DFT results

At the r2SCAN+rVV10 level, MoCl5 adsorbed on a full inhibitor layer of imidazole (bound by imidazole → C3H3N2* + ½ H2; 6.1 per nm²), less one molecule per cell, on clean W(110) (1.48 nm² cell) (remark: not checked against measurements; the adsorbed precursor is ionized, so this holds only at about one per cell; the inhibitors move aside, over an unknown barrier) shows a molecular adsorption energy (negative if bound) of -4.12 eV.
According to transition-state theory on rev-vdW-DF2//r2SCAN+rVV10, the reaction O-H* + HfCpCl3 → O-Hf(C5H5)Cl2* + HCl (HfCpCl3 = trichloro(cyclopentadienyl)hafnium) at a full inhibitor layer of acetic acid (bound by AcOH + OH* → C2H3O2* + H2O; 6.7 per nm²), less one molecule per cell, on a-HfO₂ (6.7 OH/nm²) (1.19 nm² cell, gas at 10 Pa) (remark: not checked against measurements; a surface atom is drawn up, over an unknown barrier; from a constrained structure, not a true saddle; one patch of a glass that a learned potential made; with estimated vibrations) has a log10 of the net rate per site in s⁻¹, ignoring competing reactions (150 °C) of -19.4, a log10 of the net rate per site in s⁻¹, ignoring competing reactions (250 °C) of -16.3 and a log10 of the net rate per site in s⁻¹, ignoring competing reactions (350 °C) of -14.1.
According to transition-state theory on optB88-vdW//r2SCAN+rVV10, the reaction O-[C3H9Si]* + AlH3(NMe3) → O-AlH2(NMe3)* + [C3H9Si]H (AlH3(NMe3) = trihydrido(trimethylamine)aluminium) at a full inhibitor layer of (dimethylamino)trimethylsilane (bound by SiMe3(NMe2) + H* → SiC3H9* + C2H7N; 0.7 per nm²) on methyl-functionalized amorphous SiO₂ (model of SiOCH) with 2.8 Si-CH₃/nm² and 1.4 OH/nm² (1.45 nm² cell, gas at 10 Pa) (remark: not checked against measurements; an unconfirmed saddle; one patch of a glass that a learned potential made; the slab may have a lower form; with estimated vibrations) has a log10 of the net rate per site in s⁻¹, ignoring competing reactions (150 °C) of -5.0, a log10 of the net rate per site in s⁻¹, ignoring competing reactions (250 °C) of -4.4 and a log10 of the net rate per site in s⁻¹, ignoring competing reactions (350 °C) of -4.0.
According to transition-state theory on rev-vdW-DF2//r2SCAN+rVV10, the reaction [C7H7N]H* + Ru(EtCp)2 → [C7H7N]Ru(EtCp)* + EtCpH (Ru(EtCp)2 = bis(ethylcyclopentadienyl)ruthenium) at a full inhibitor layer of p-toluidine (bound by toluidine → C7H8N* + ½ H2; 1.9 per nm²) on bare Ru(0001) (1.57 nm² cell, gas at 10 Pa) (remark: not checked against measurements; with estimated vibrations) has a log10 of the net rate per site in s⁻¹, ignoring competing reactions (150 °C) of -24.4, a log10 of the net rate per site in s⁻¹, ignoring competing reactions (250 °C) of -20.1 and a log10 of the net rate per site in s⁻¹, ignoring competing reactions (350 °C) of -17.1.
According to rev-vdW-DF2//r2SCAN+rVV10, the reaction MoO2Cl2 → MoO2Cl2* (between the inhibitors) at a full inhibitor layer of butylsilane (bound by SiH3(nBu) → SiC4H11* + ½ H2; 5.6 per nm²) on clean TiN(100) surface (1.78 nm² cell) (remark: not checked against measurements; the reference layer relaxed to a lower form) has a reaction energy (from the separated reactants to the adsorbed products) of -3.30 eV.
According to r2SCAN+rVV10, bis(ethylcyclopentadienyl)ruthenium adsorbed on a full inhibitor layer of butanethiol (bound by BuSH → C4H9S* + ½ H2; 5.9 per nm²), less one molecule per cell, on bare Cu(100) (1.01 nm² cell) (remark: not checked against measurements; crowded by its periodic images; the reference layer relaxed to a lower form) has a molecular adsorption energy (negative if bound) of -0.70 eV.